First-principles data

At the r2SCAN with HSE06 band edges level, an As atom occupying an Y lattice site (As_Y) in cubic Y2O3 [Ia-3] (8a site, fractional coordinates 0, 0, 0, growth limit where the defect forms most readily) shows a formation energy with Fermi level at valence band top (charge +2) of -3.27 eV, a formation energy with Fermi level at valence band top (charge +1) of -0.24 eV, a formation energy with Fermi level at valence band top (charge 0) of 1.70 eV, a formation energy with Fermi level at valence band top (charge -1) of 6.52 eV and a formation energy with Fermi level at valence band top (charge -2) of 10.46 eV.